{"compound": "rhombohedral Hf₁₄Sn", "space_group": "R3̄", "method": "r²SCAN", "crystallographic density Dx [g/cc]": 12.99, "energy above the convex hull of competing phases [meV per atom]": 50, "E_coh per atom [eV per atom]": 6.18, "total DOS at the Fermi energy [per eV per atom]": 1.02}
{"compound": "monoclinic (NS₂)(AsF₆)", "space_group": "C2/m", "observed": "density 2.66 g/cm³ (monoclinic, single crystal, 293 K, X-ray density, X-ray diffraction)", "method": "r²SCAN+D4", "crystallographic density Dx [g/cc]": 2.86, "energy above the convex hull of competing phases [meV per atom]": 65}
{"compound": "LiBaP7", "space_group": "P-1", "method": "r²SCAN", "crystallographic density Dx [g/cc]": 2.42, "energy above the convex hull of competing phases [meV per atom]": 59, "E_coh per atom [eV per atom]": 3.53}
{"compound": "tetragonal CsRuOBr₄", "space_group": "P4₂/mmc", "method": "r²SCAN", "crystallographic density Dx [g/cc]": 3.24, "E_coh per atom [eV per atom]": 3.11, "total DOS at the Fermi energy [per eV per atom]": 0.61}
{"compound": "Cs2NiAs2", "space_group": "Pnma", "method": "r²SCAN", "crystallographic density Dx [g/cc]": 4.70, "energy above the convex hull of competing phases [meV per atom]": 13, "E_coh per atom [eV per atom]": 2.88}
{"compound": "monoclinic NaLiMg₃Sn₂", "space_group": "C2/m", "method": "r²SCAN", "crystallographic density Dx [g/cc]": 3.42, "energy above the convex hull of competing phases [meV per atom]": 9, "E_coh per atom [eV per atom]": 2.34}
{"compound": "rhombohedral RbTaF₆", "space_group": "R3̄", "method": "r²SCAN", "crystallographic density Dx [g/cc]": 4.86, "energy above the convex hull of competing phases [meV per atom]": -58, "E_coh per atom [eV per atom]": 5.27}
{"compound": "cubic NiZnGe", "space_group": "F4̄3m", "method": "r²SCAN", "crystallographic density Dx [g/cc]": 7.47, "energy above the convex hull of competing phases [meV per atom]": 48, "E_coh per atom [eV per atom]": 3.50, "total DOS at the Fermi energy [per eV per atom]": 0.42}
{"compound": "RbCr(SO4)2", "space_group": "C2/m", "method": "r²SCAN", "crystallographic density Dx [g/cc]": 3.00, "E_coh per atom [eV per atom]": 4.56}
{"compound": "orthorhombic EuPt₂In", "space_group": "Pnma", "method": "GGA-PBE", "crystallographic density Dx [g/cc]": 12.11, "energy above the convex hull of competing phases [meV per atom]": 79, "E_coh per atom [eV per atom]": 4.58, "total DOS at the Fermi energy [per eV per atom]": 0.96}
{"compound": "tetragonal Pb₂ThO₄", "space_group": "P4/nmm", "method": "r²SCAN", "crystallographic density Dx [g/cc]": 9.16, "energy above the convex hull of competing phases [meV per atom]": 17, "E_coh per atom [eV per atom]": 5.77}
{"compound": "rhombohedral WCl₃", "space_group": "R3̄", "method": "r²SCAN+rVV10", "crystallographic density Dx [g/cc]": 5.56, "energy above the convex hull of competing phases [meV per atom]": 72, "E_coh per atom [eV per atom]": 4.06}